- BaBi₆O₄(PO₄)₄ (P1̄), (001) facet, Bi-terminated, with O beneath: DFT (r2SCAN) outer atoms move out from slab middle (Bi) -0.31 Å
- BaTaS₃ (P6₃/mmc), (213̄0) facet, terminated by half a layer of S, with S (out of BaS), Ba (out of BaS), half a layer of S and 2 Ta beneath: DFT (r2SCAN) outer atoms move out from slab middle (S) -0.05 Å
- BiZr₂O₂ (I4/mmm), (103) facet, O-terminated, with Zr beneath: DFT (r2SCAN) outer atoms move out from slab middle (O) -0.13 Å
- CdZnGe₂P₄ (I4̄), (100) facet, terminated by 2 P, with CdZnGe₂ beneath: DFT (r2SCAN) outer atoms move out from slab middle (P) -0.04 Å
- InAlVF₆ (P312), (112̄0) facet, F-terminated, with F and F beneath: r2SCAN+U outer atoms move out from slab middle (F) -0.21 Å
- LaSbS (P4/nmm), (101) facet, S-terminated, with Sb beneath: r2SCAN+rVV10 outer atoms move out from slab middle (S) -0.24 Å
- L12 PdCu₃ (Pm3̄m), (111) facet, PdCu₃-terminated, with PdCu₃ beneath: DFT (r2SCAN) outer atoms move out from slab middle (Cu) -0.05 Å, outer atoms move out from slab middle (Pd) 0.01 Å
- In4Te3Se (P2/c), (010) surface, ending in In2TeSe over In2Te2: r2SCAN+rVV10 outer atoms move out from slab middle (Se) -0.22 Å, outer atoms move out from slab middle (Te) 0.05 Å, outer atoms move out from slab middle (In) -0.03 Å
- yttrium oxide fluoride (YOF) (Pnma), (101) facet, terminated by F (out of YF), with Y (out of YF) and O beneath: DFT (r2SCAN) outer atoms move out from slab middle (F) -0.56 Å
- NaIO₂F₂ (Cmcm), (110) facet, F-terminated, with I, 2 O and F beneath: DFT (r2SCAN) outer atoms move out from slab middle (F) -0.28 Å
- Sr₂ScGaTe₅ (Cmc2₁), (010) facet, ScTe-terminated, with Te beneath: r2SCAN+rVV10 outer atoms move out from slab middle (Sc) -0.37 Å, outer atoms move out from slab middle (Te) 0.10 Å
- YbZn₂As₂ (P3̄m1), (112̄1) facet, Zn-terminated, with As beneath: DFT (r2SCAN) outer atoms move out from slab middle (Zn) -0.41 Å